alpha-Al2O3 (space group R-3c, #167), complex of substitutional Mg on the Al site and substitutional F on the O site, charge -1, spin 1/2, about C1 symmetry, nucleus: O with 4 Al at 1.85 to 1.98 Å, 1.87 Å from the atom with the most spin by DD-PBE0 on HSE06 geometries (remark: this charge is never the stable one) -> isotropic hyperfine interaction with the oxygen-17 nucleus -97.9 MHz, ¹⁷O dipolar hyperfine coupling T (A∥ = a_iso + 2T) -5.25 MHz, eQV_zz/h at the ¹⁷O nucleus 2.20 MHz, spin-up minus spin-down electron count in the atom's Voronoi cell 0.062 electrons
diffusion of the pair of substitutional Zn and a vacancy on Ni sites along the Σ3 (112)[1-10] symmetric tilt grain boundary in CsCl-type NiAl by r2SCAN (remark: not checked against measurements; a path might leave an antisite behind; a lower path may exist) -> migration barrier along [1-10] 2.41 eV, migration barrier along [11-1] 3.07 eV, minimum migration barrier over directions, relative to the bulk value -0.42 eV, migration barrier in the easiest direction minus the bulk's, plus the segregation energy -0.85 eV